TaN, (11-20) slab, around 7 angstroms thick, outermost tantalum swapped out for vanadium by RPBE → calculated energy band gap 0.00 eV
(010) SnSi5 surface in Imm2, 11.9 Å slab, dangling bonds saturated with H by GLLB-SC → calculated energy band gap 1.11 eV